Computed values

At the PET-MAD-S 1.6 (machine-learned potential) level, Na3HgF6 (sodium mercury fluoride) (#146) shows a volume of 14.2 Å³ per atom.
According to DFT-PBEsol, Ag5Sn intermetallic (#189) has a formation energy of -0.03 eV per atom.
At the PET-OMAD-S+D3(BJ) (machine-learned potential) level, Al4 As4 Hg1 Se1 (#160) (constrained to the HgGa4As4Se lattice) (remark: without LO-TO splitting) shows a highest zone-center phonon frequency of 395 cm⁻¹.
At the DFT (LDA) level, C2 Ge2 Mo1 Ta3 (#156) shows a theoretical band gap of 0.00 eV.
According to DFT (r2SCAN), SrZnAl2O5 (strontium zinc aluminum oxide) (#5) has a hole mass (harmonic mean over directions) of 2.081 m_e.
According to MGGAC, BaLaRuO4 (I4mm) has a theoretical band gap of 0.00 eV.
At the DFT (r2SCAN) level, hexagonal Mn3Ge (#194) ((11-20) in-plane biaxial strain of +2.4%) shows a strain normal to the (11-20) plane of -0.568 %.
According to r²SCAN+SOC, P8 Si5 Sn1 (#6) (remark: doubtful: the cells may differ in a second way, such as a distortion that only some of them made, so their differences needn't come from the stated change) has a formation energy of -0.08 eV per atom.
At the hybrid DFT (HSE06) level, SrCa2I6 (strontium calcium iodide) (#174) shows a theoretical band gap of 3.80 eV.
At the DFT-PBEsol level, CsRbIn2Cl6 (cesium rubidium indium chloride) (#8) shows a formation energy of -1.49 eV per atom.
According to DFT (LDA), Cd3N2 (R-3c) has a density of states within about 0.2 eV of the Fermi level of 0.114 states/eV per atom.
At the PET-OMAD-S (machine-learned potential) level, O8 Pb1 Si1 Sn2 (#12) shows a shear modulus (Hill average) of 93.59 GPa, a Young's modulus (Hill average) of 239.7 GPa, a Poisson's ratio (Hill average) of 0.280, a longitudinal speed of sound in a polycrystal of 6.473 km/s, a transverse speed of sound in a polycrystal of 3.576 km/s and an elastic Debye temperature of 527.8 K.
At the hybrid DFT (HSE06) level, MnTl12 intermetallic (#204) shows a density of states within about 0.4 eV of the Fermi level of 0.464 states/eV per atom, a spin polarisation near the Fermi level of -5.53 % and a largest spin moment on one atom of 4.855 μB.
At the DD-PBE0 level, Ba4 Cl5 Sb1 (#71) shows a theoretical band gap of 2.74 eV.
According to PET-MAD-S 1.6 (machine-learned potential), Sc3InN4 (scandium indium nitride) (#12) has a volume of 11.7 Å³ per atom.
At the DFT (r2SCAN) level, GaGe (P4/nmm) (on the lattice of SnGe) (remark: doubtful) shows a density of states within about 0.2 eV of the Fermi level of 0.428 states/eV per atom and a mean Fermi velocity of 10.38 10⁵ m/s.
According to DFT-PBEsol, Be1 Cu2 Ge1 Se3 Te1 (#1) has a bulk modulus of 69 GPa.
At the vdW-DF2 level, Br1 Cl5 Cs2 Ge1 (#107) shows a volume of 32.6 Å³ per atom.
According to hybrid DFT (HSE06), Mg5CdSe6 (magnesium cadmium selenide) (#8) has a density of 3.656 g/cm³, a mean distance to the nearest neighbour of 2.582 Å, a lattice constant a of 7.329 Å, a lattice constant b of 12.69 Å, a lattice constant c of 7.329 Å and a β of the conventional cell of 109.5 °.
According to SevenNet-l3i5 (machine-learned potential), Au3Ag2 intermetallic (#12) has a lowest optical phonon at the zone centre (negative if imaginary) of 55.20 cm⁻¹.
At the BEEF-vdW level, Ba2 H2 Se1 (#164) shows a lowest optical phonon at the zone centre (negative if imaginary) of 66.83 cm⁻¹.
According to r²SCAN+D3(BJ)-ATM, Ba1 Ca1 O6 Sc1 Ta1 (#216) (remark: doubtful: the cell and its end members may not have kept one structure) has an energy of mixing from Ba2ScTaO6 and Ca2ScTaO6 in the Fm-3m structure of 12.08 meV/atom.
According to hybrid DFT (HSE06), YCuIn3 intermetallic (#107) (remark: doubtful: it includes the strain energy of another functional's geometry) has a formation energy of -0.34 eV per atom.
At the DFT (r2SCAN) level, O2 S1 Se1 Sn1 Sr2 (#8) ((100) in-plane biaxial strain of +0.5%) (remark: without LO-TO splitting) shows a highest zone-center phonon frequency of 597 cm⁻¹.